Simulation summary

With r2SCAN+D4, we obtain for a freestanding sheet of AlPSiS (remark: doubtful) an E_vac − E_CBM of 4.28 eV.

Calculations on LiLuSTe (11-20) in P3m1, no. 156 (12.2 Å thick film) with HSE06 hybrid DFT yield an E_vac − E_CBM of 2.78 eV.

Calculations on a freestanding sheet of ordered ReS0.5SeTe0.5 in P-1, no. 2 (layer number N = 1) with r2SCAN+D3(BJ) yield an E_vac − E_CBM of 3.94 eV.

With r2SCAN meta-GGA, we obtain for the (010) face of yttrium sesquisulfide (Y2S3) in Pnma, no. 62 (5.7 Å thick film) an E_vac − E_CBM of 3.68 eV.